Computed values

Compound & System & Method & Remark & Intrinsic activation energy of the surface step, from the adsorbed reactant [eV] \\
\hline
the reaction SiH2N(C(CH3)(NCH(CH3)2))(CH(CH3)2)* → iPr-amd* + SiH2* on Ni/Si-terminated NiSi(010) (axes b < a < c) & iPr-amd: N,N'-diisopropylacetamidinate & r2SCAN+rVV10//rev-vdW-DF2 & the same calculation in rev-vdW-DF2 missed its lab check & 0.78 \\
reaction AlCpCl* → Al(Cp)* + Cl* on Al/Rh-terminated RhAl(110) & - & RPBE//rev-vdW-DF2 & - & 0.21 \\